{"compound": "rhombohedral Ni10Ge3O16", "space_group": "R-3m, No. 166", "method": "r2SCAN+U", "calculated density [g/cm³]": 6.18}
{"compound": "rhombohedral YScNb18V18C38", "space_group": "R-3, No. 148", "method": "r2SCAN", "calculated density [g/cm³]": 6.75, "energy relative to competing phases [meV atom⁻¹]": 112, "atomisation energy per atom [eV atom⁻¹]": 7.06, "DOS at the Fermi level [per eV per atom]": 0.43}
{"compound": "LiTaIr2", "space_group": "Fm-3m", "method": "r2SCAN", "calculated density [g/cm³]": 16.62, "energy relative to competing phases [meV atom⁻¹]": -134, "atomisation energy per atom [eV atom⁻¹]": 6.62, "DOS at the Fermi level [per eV per atom]": 0.05}
{"compound": "ZrNbSi3Se", "space_group": "Cmcm", "method": "r2SCAN", "calculated density [g/cm³]": 5.63, "atomisation energy per atom [eV atom⁻¹]": 5.57, "DOS at the Fermi level [per eV per atom]": 0.30}
{"compound": "α-GeTe", "space_group": "R3m", "experiment": "density 6.19 g/cm³ (298 K)", "method": "r2SCAN+D4", "calculated density [g/cm³]": 5.94}
{"compound": "monoclinic KBeSiH5", "space_group": "C2/m, No. 12", "method": "r2SCAN", "calculated density [g/cm³]": 1.12, "energy relative to competing phases [meV atom⁻¹]": 37, "atomisation energy per atom [eV atom⁻¹]": 2.79}
{"compound": "Na2ThBr4Cl2", "space_group": "P42/mnm", "method": "r2SCAN+rVV10", "calculated density [g/cm³]": 3.89, "energy relative to competing phases [meV atom⁻¹]": 39, "atomisation energy per atom [eV atom⁻¹]": 3.94}
{"compound": "inverse spinel MgAl2O4", "space_group": "P4122, No. 91", "experiment": "MgAl2O4 (Fd-3m): density 3.58 g/cm³ (293 K), cohesive energy 6.101 eV per atom", "method": "r2SCAN", "calculated density [g/cm³]": 3.64, "energy relative to competing phases [meV atom⁻¹]": 20, "atomisation energy per atom [eV atom⁻¹]": 6.13}